Computed values

the (111) D03 SnCu3 surface (outermost layer half a layer of Sn, subsurface Cu) was studied in r2SCAN meta-GGA, where its surface energy equals 1.11 J/m².

Within r2SCAN meta-GGA, the (100) monoclinic SnTi3O8 surface (space group P2) (outermost layer 2 O, subsurface TiSn, from the bulk band edges) is found to have an ionization energy of 8.22 eV.

Within r2SCAN meta-GGA, the (20-21) hexagonal CoCe2Si3 surface (space group P6/mmm) (outermost layer CoSi3, subsurface 4 Ce) is found to have a tensile surface stress averaged over directions of 0.8 N/m.

The (100) surface of K2Mo2O7 (space group P-1) (ending in O over O) was studied in r2SCAN meta-GGA, where its outer atoms move out from slab middle (O) equals -0.02 Å.

Within r2SCAN meta-GGA, the (10-10) hexagonal sodium phosphide surface (space group P63/mmc) (outermost layer half a layer of Na, subsurface Na2P) is found to have a tensile surface stress averaged over directions of 0.7 N/m.

A dilute Al solute in CaV3Sb4 (space group Fmmm) was studied in r2SCAN meta-GGA (remark: it replaces Sb; with a chemical potential of -0.27 eV for the replaced atom), where its heat of solution from its element equals -0.37 eV.

Within HSE06 hybrid DFT, V_{In}-mediated Ge_{In} diffusion in indium phosphide (InP) (zinc-blende, q = -2) (remark: this method missed its lab check) is found to have a migration barrier (in all three dimensions) of 2.78 eV.

Within HSE06 hybrid DFT, a Zn atom occupying an Al lattice site neighboring a Cl atom occupying an O lattice site in corundum (alumina) (remark: shallow levels aren't counted) is found to have a highest stable charge of 2 e and a lowest stable charge of 0 e.